1. amorphous In-Ga-Zn oxide (In:Ga:Zn = 1:3:6), O atom (bonded to 4 Zn; 3.62 Å from the defect) at interstitial H (charge -1; as a hydroxyl; nearest metals Zn at 2.4 Å, Zn at 2.4 Å, Zn at 2.6 Å, Zn at 2.7 Å and In at 2.7 Å): r²SCAN (remark: not checked against measurements; a learned potential made the glass; it may ionize in a larger cell; metals trap two of the electrons, and in HSE06 such forms are almost never as stable as charge +1; without the cell's charged background, about 0.2 eV higher per unit of positive charge; with the core hole its sign may differ) initial-state O 1s binding-energy shift (relative to its element's mean in the defect-free film) -0.06 eV, initial-state O 1s binding-energy shift (relative to the same atom without the defect) -0.02 eV
2. water-induced Si–O bond scission in aqueous Si(OH)3-OSiH3 (a molecular model of SiO2), no further explicit waters, etchant at 1 mol/L, associative path: PBE0-D3(BJ)/SMD//B3LYP-D4 (remark: this method missed its lab check; the change with temperature is unreliable) log10 of the Eyring rate per bond in s⁻¹ (80 °C, in pure water) -8.7, log10 of the Eyring rate per bond in s⁻¹ (160 °C, in pure water) -5.7
3. gaseous Sb(vinyl)Cl2, name: dichloro(vinyl)antimony: ωB97M-V without VV10//ωB97X-D3(BJ) (remark: not checked against measurements) mean static electronic polarizability 14.2 Å³
4. bare Cu(111) surface, band of the skeletal bend at NH bonded to C and two Cu (mixed with the bend of NH bonded to C and two Cu; one mode per cell) at the reacting site after the step aniline → NHPh* + H* (aniline dissociates at a bond to H), 0.9 nm² per periodic cell: rev-vdW-DF2 (remark: not checked against measurements; the product may have lower forms) infrared intensity (per cell, field normal to the surface) 1.6 km/mol
5. gas-phase dissociation Hf(NMe2)(OH)⁻ → Hf(OH)⁻ + NMe2: ωB97M-V//ωB97X-D3(BJ) (remark: not checked against measurements; an electronic state is unsure) dissociation energy at 0 K 4.05 eV
6. the gas-phase dissociative electron attachment e⁻ + MoO(OMe)2 → MoO(OMe)⁻ + OCH3: PBE0-D3(BJ)//ωB97X-D3(BJ) (remark: not checked against measurements; a ground state's spin is unsure) thermochemical threshold energy at 0 K 2.78 eV
7. zinc-blende AlSb, sulfur atom occupying an antimony lattice site (S_Sb), chemical potentials referenced to the elemental phases: r2SCAN+rVV10 with HSE06 band edges (remark: not checked against measurements) formation energy with Fermi level in mid gap -0.42 eV, most stable charge with Fermi level in mid gap 1 e
8. Cr in place of Al at the 180° domain wall on (21-30) in wurtzite AlN, an IDB* with a kink every 2½ cells, whose step moves those kinks, charge 0, one defect per 82 Å² of wall: HSE06 on r2SCAN+rVV10 geometries (remark: not checked against measurements) barrier for the wall to step through the defect (easier direction) 0.841 eV, barrier for the wall to step through the defect (harder direction) 0.851 eV, highest overall climb for the wall to pass the defect (easier direction) 1.242 eV, highest overall climb for the wall to pass the defect (harder direction) 1.282 eV, barrier for the same area of wall without the defect 1.011 eV
9. amorphous In-Ga-Zn oxide (In:Ga:Zn = 3:1:1), O atom (bonded to 3 In and 1 Ga; 2.93 Å from the defect) at an O vacancy (charge 0; the missing O was bonded to 2 In and 1 Ga; nearest metals Ga at 1.6 Å, In at 1.9 Å, In at 2.6 Å, In at 3.5 Å and In at 3.7 Å): HSE06 on r2SCAN geometries (remark: such values missed their lab check; a learned potential made the glass; it may ionize in a larger cell) quadrupole coupling C_Q of ¹⁷O -2.40 MHz
10. clean (001)-oriented slab of monoclinic HfO2, etch step PF3(g) → F (on 2 Hf) + PF2 (on 1 Hf and 1 O) (PF3 breaking its P-F bond), 1.06 nm² slab cell: rev-vdW-DF2//r2SCAN+rVV10 (remark: not checked against measurements; the surface is metastable, as it has a lower form) adsorption energy before reaction (negative if bound) -0.65 eV, reaction energy (from the separated reactants to the product) -2.78 eV
11. atomic Cl adsorbed on zinc-blende ZnS(110), with one H2S for each top Zn, a third of them split into SH and H, coverage of 0.82 nm⁻²: HSE06-D3//r2SCAN+rVV10 (remark: not checked against measurements; the surface is metastable, as it has a lower form; at best metastable, as a reacted form is lower in r2SCAN+rVV10) adsorption energy (negative if bound) -1.28 eV, adsorption energy (against half a free Cl2 molecule) 0.03 eV
12. amorphous Al2O3 on an amorphous In3GaZn2O8 substrate, O atom (bonded to 1 H at 0.97 Å, 1 Al at 1.96 Å and 2 In at 2.19 to 2.46 Å; bonded to the added H; 0.5 Å into the amorphous Al2O3 from the interface) at interstitial H (charge +1; 1.2 Å into the amorphous Al2O3 from the interface) in a stack: PBEsol ΔSCF on HSE06 geometries (remark: atoms' shifts narrowly missed their lab check; one small model of the interface; includes a wider rearrangement of the stack) core-level O 1s binding-energy shift (relative to the same atom without the defect) 1.92 eV, initial-state part of the O 1s shift (relative to the same atom without the defect) 1.26 eV, final-state (screening) part of the O 1s shift (relative to the same atom without the defect) 0.66 eV
13. Hf0.5Zr0.5O2 in the polar orthorhombic Pca2_1 phase, Hf16Zr16O64 SQS (one configuration), (111) film strained biaxially by -1%, collective polarization reversal, o-t-o path: GGA-PBEsol (remark: the same calculation in r2SCAN+rVV10 missed its lab check; real films switch at far lower fields) intrinsic coercive field from the path's steepest slope (forward) 13.5 MV/cm, intrinsic coercive field from the path's steepest slope (backward) 13.9 MV/cm
14. gas-phase reaction e + Sb(SiH3) → SiH3⁺ + Sb + 2e: PBE0-D3(BJ)//ωB97X-D3(BJ) (remark: not checked against measurements) thermochemical threshold energy at 0 K 10.46 eV
15. non-crystalline Ga-Zn oxide of metal composition Ga:Zn = 1:2, O atom (bonded to 1 Ga and 3 Zn; 2.92 Å from the defect) at interstitial H (charge -1; as H on metal; nearest metals Zn at 1.6 Å, Zn at 1.6 Å, Zn at 2.6 Å, Zn at 2.8 Å and Zn at 3.5 Å): r²SCAN (remark: not checked against measurements; a learned potential made the glass; usually not the lowest form at this charge; includes a lasting rearrangement of the glass; without the cell's charged background, about 0.2 eV higher per unit of positive charge; with the core hole its sign may differ) initial-state O 1s binding-energy shift (relative to its element's mean in the defect-free film) 0.10 eV, initial-state O 1s binding-energy shift (relative to the same atom without the defect) 0.11 eV
16. gas-phase dissociative ionization e⁻ + MoF5(NHtBu) → MoF5⁺ + NHtBu + 2 e⁻: PBE0-D3(BJ)//ωB97X-D3(BJ) (remark: not checked against measurements) thermochemical threshold energy at 0 K 12.16 eV